With r²SCAN+D3(BJ), we obtain for Hf2Zr2S3Se5 [P3m1] (+3% equibiaxial strain in (0001)) a lowest optical phonon at the zone centre (negative if imaginary) of 14.97 cm⁻¹.